Q: What does GFN1-xTB (tight binding) give for B2NP (space group P3m1)?
A: The electron band mass is 0.74 mₑ.

Task: estimate the PBEsol result for Al7PAs5Sb (space group R3m).
Answer: electron band mass 0.32 mₑ

Task: estimate the LDA result for Ca2MgPAs (space group Cmc2_1).
Answer: electron band mass 0.33 mₑ

Task: estimate the LDA result for MgY2GeN4 (space group I-42m).
Answer: electron band mass 0.27 mₑ

Q: What does TASK give for ordered Sc0.5In0.5N (space group P-4m2)?
A: The electron band mass is 0.30 mₑ.

Q: What does PBEsol give for K3H2F (space group P-3m1)?
A: The electron band mass is 0.55 mₑ.

Task: estimate the SOGGA11 result for Ca4NBiTe (space group Cmcm).
Answer: electron band mass 0.29 mₑ

Q: What does PBEsol give for LiScC (space group F-43m)?
A: The electron band mass is 0.73 mₑ.

Q: What does PBEsol give for Pb2BO3Br (space group P321)?
A: The electron band mass is 0.93 mₑ.

Task: estimate the PBEsol result for SbInSe3 (space group R3c) (remark: doubtful).
Answer: electron band mass 0.54 mₑ

Task: estimate the r2SCAN result for Cd2Si2PSb2As (space group C2).
Answer: electron band mass 0.09 mₑ

Q: What does mBJ give for Li2TlPO4 (space group I-42m)?
A: The electron band mass is 0.77 mₑ.